The (001) surface of Ta2C (space group Fd-3m) (4.4 Å film) was studied in optB88-vdW, where its work function equals 4.3 eV.
The (11-20) surface of ScAuGa (space group P63mc) (4.4 Å film) was studied in PBE, where its work function equals 4.2 eV.
Within PBEsol, the Na2LiTe3 (100) surface (space group Cmcm, no. 63) (21.1 Å film) is found to have a work function of 3.7 eV.
The (10-10) surface of HfNbAlC (space group P-3m1) (11.1 Å film) was studied in PBE, where its work function equals 3.9 eV.
The (100) surface of Hg3In (space group Pmmn) (5.7 Å film) was studied in PBE, where its work function equals 3.9 eV.
Within PBEsol, the Sc2ZnPb (110) surface (space group P4/mmm, no. 123) (7.4 Å film) is found to have a work function of 4.0 eV.
Within PBEsol, the (11-20) surface of ScInN2 (space group R-3m) (4.9 Å film) is found to have a work function of 4.2 eV.
Within LDA, the hcp elemental silver (0001) surface (space group P6_3/mmc, no. 194) (11.8 Å film) is found to have a work function of 5.0 eV. In the lab, Ag (Fm-3m) shows a work function of 4.7 eV (clean surface).
Within PBEsol, an atomically thin sheet of NbWS4 (space group Pmma, no. 51) (2 layers) is found to have a work function of 6.0 eV.
Within PBE, the ordered Ga0.5Al0.5Sb (010) surface (space group Cm, no. 8) (5.5 Å film) is found to have a work function of 4.4 eV.
the PtCu3 (110) surface (space group Pmmm, no. 47) (4.3 Å film) was studied in PBEsol, where its work function equals 5.2 eV.
the PtAu (10-10) surface (space group R-3m, no. 166) (5.7 Å film) was studied in r2SCAN, where its work function equals 5.5 eV.
Within PBEsol, the Ti2NbN3 (001) surface (space group I4/mmm, no. 139) (19.4 Å film) is found to have a work function of 3.2 eV.
the CaC2-type lutetium dicarbide (100) surface (space group I4/mmm, no. 139) (3.5 Å film) was studied in revPBE+D3(BJ), where its work function equals 3.6 eV.
Within LDA, a sheet of ZrSe3 (space group P21/m) (2 layers) is found to have a work function of 5.5 eV.
The (0001) surface of Nb2WMo2 (space group R-3m) (9.2 Å film) was studied in r2SCAN, where its work function equals 3.9 eV.
Within TPSS, a substitutional Br impurity at the Se site (site 1 of 4) in a sheet of Sb3GaSe4Te2 (1 in 8) (remark: doubtful) is found to have a work function of 4.2 eV.
the α-strontium disilicide (001) surface (4.9 Å film) was studied in r2SCAN+D4, where its work function equals 3.3 eV.
Within rSCAN, the TiTaCo2Si2 (100) surface (space group Pmn2_1, no. 31) (7.3 Å film) is found to have a work function of 4.7 eV.
the L12 AlFe3 (111) surface (space group Pm-3m, no. 221) (10.4 Å film) was studied in LDA, where its work function equals 4.9 eV.
Within rSCAN, a sheet of BiTaS2Se2 (space group Cm) (1 layer) (remark: doubtful) is found to have a work function of 5.9 eV.
the rock-salt zirconium monocarbide (001) surface (space group Fm-3m, no. 225) (9.4 Å film) was studied in optB88-vdW, where its work function equals 4.4 eV. Measurements on ZrC (Fm-3m) find a work function of 3.8 eV.
The (110) surface plane of NbO (niobium(II) oxide) (space group Pm-3m, no. 221) (7.9 Å film) was studied in PBEsol, where its work function equals 3.4 eV.
the CsCl-type HfRu (110) surface (4.5 Å film) was studied in PBEsol, where its work function equals 4.3 eV.